Computed values

formula, space group, system, functional, remark, formation energy [eV]
tetragonal Rb2AsOF5, I4mm, "neutral oxygen vacancy (V_O), supercell size: 36 atoms, reference: pure elements", HSE, doubtful: it includes the strain energy of another functional's geometry, 1.69